Calculated properties

Diffusion of interstitial chlorine in Au in No. 225 (p(Cl2) = 1 bar, dilute-solution approximation, compound formation neglected) was studied in RPBE + harmonic transition-state theory on rescaled r2SCAN geometries and vibrations (remark: not checked against measurements; the small cell strains the interstitial, raising its energy; the small cell strains the saddle, raising its energy; the barrier differs much at the rougher settings that chose the path), where its log₁₀ of the permeability Φ (atoms m⁻¹ s⁻¹) at 100 °C equals -28.5, its log₁₀ of the permeability Φ (atoms m⁻¹ s⁻¹) at 400 °C equals -7.5 and its log₁₀ of the permeability Φ (atoms m⁻¹ s⁻¹) at 800 °C equals 2.2.

Within r2SCAN+rVV10 + harmonic transition-state theory on rescaled r2SCAN geometries and vibrations, diffusion of interstitial bromine in Al2Pt in No. 225 (Br_Pt at rest (Pt ejected), p(HBr) = p(H2) = 1 bar, infinite dilution, compound formation suppressed) (remark: not checked against measurements; the lowest interstitial has a host atom off its site, which may take a high barrier to reach; in the undisturbed crystal it would dissolve less, bind to vacancies much more strongly and perhaps move faster; one saddle of the network is mostly a move of host atoms, with an assumed prefactor; reaching this path from the most stable site may cost more) is found to have a log₁₀ of the permeability Φ (atoms m⁻¹ s⁻¹) at 100 °C of -38.9, a log₁₀ of the permeability Φ (atoms m⁻¹ s⁻¹) at 400 °C of -13.5 and a log₁₀ of the permeability Φ (atoms m⁻¹ s⁻¹) at 800 °C of -1.7.

Within PBEsol + harmonic transition-state theory on rescaled r2SCAN geometries and vibrations, diffusion of interstitial sulfur in AlRh in No. 221 (exposed to H2S and H2 at 1 bar each, extrapolated from infinite dilution, ignoring compound formation) (remark: not checked against measurements; the small cell strains the interstitial, raising its energy; the small cell strains the saddle, raising its energy) is found to have a log₁₀ of the permeability Φ (atoms m⁻¹ s⁻¹) at 100 °C of -61.8, a log₁₀ of the permeability Φ (atoms m⁻¹ s⁻¹) at 400 °C of -25.4 and a log₁₀ of the permeability Φ (atoms m⁻¹ s⁻¹) at 800 °C of -8.4.

P migration by the interstitial mechanism in TaN in P-6m2 (at rest P takes a site of N and pushes that atom out, in the fastest direction, within the (001) plane, under 1 bar each of PH3 and H2, as if the solution stayed dilute and no compound formed) was studied in RPBE + harmonic transition-state theory on rescaled r2SCAN geometries and vibrations (remark: not checked against measurements; the small cell strains the interstitial, raising its energy; the small cell strains the saddle, raising its energy; a lower path may have been missed), where its log₁₀ of the permeability Φ (atoms m⁻¹ s⁻¹) at 100 °C equals -116.9, its log₁₀ of the permeability Φ (atoms m⁻¹ s⁻¹) at 400 °C equals -54.5 and its log₁₀ of the permeability Φ (atoms m⁻¹ s⁻¹) at 800 °C equals -25.5.

Diffusion of interstitial boron in AlMo3 in No. 223 (exposed to B2H6 and H2 at 1 bar each, extrapolated from infinite dilution, ignoring compound formation) was studied in RPBE + harmonic transition-state theory on rescaled r2SCAN geometries and vibrations (remark: not checked against measurements), where its log₁₀ of the permeability Φ (atoms m⁻¹ s⁻¹) at 100 °C equals -9.9, its log₁₀ of the permeability Φ (atoms m⁻¹ s⁻¹) at 400 °C equals 6.9 and its log₁₀ of the permeability Φ (atoms m⁻¹ s⁻¹) at 800 °C equals 14.8.

Within r2SCAN + harmonic transition-state theory, diffusion of interstitial sulfur in Al3Nb in No. 139 (along the fastest axis, almost isotropic, S2 pressure of 1 bar, dilute-solution approximation, compound formation neglected) (remark: not checked against measurements; reaching this path from the most stable site may cost more) is found to have a log₁₀ of the permeability Φ (atoms m⁻¹ s⁻¹) at 100 °C of -41.3, a log₁₀ of the permeability Φ (atoms m⁻¹ s⁻¹) at 400 °C of -15.1 and a log₁₀ of the permeability Φ (atoms m⁻¹ s⁻¹) at 800 °C of -2.7.

Diffusion of interstitial oxygen in MoSi2 in No. 139 (fast-diffusion direction, which lies in the (001) plane, H2O/H2 atmosphere at 1 bar per gas, dilute-limit model excluding compound formation) was studied in PBEsol + harmonic transition-state theory on rescaled r2SCAN geometries and vibrations (remark: not checked against measurements), where its log₁₀ of the permeability Φ (atoms m⁻¹ s⁻¹) at 100 °C equals -37.4, its log₁₀ of the permeability Φ (atoms m⁻¹ s⁻¹) at 400 °C equals -11.5 and its log₁₀ of the permeability Φ (atoms m⁻¹ s⁻¹) at 800 °C equals 0.7.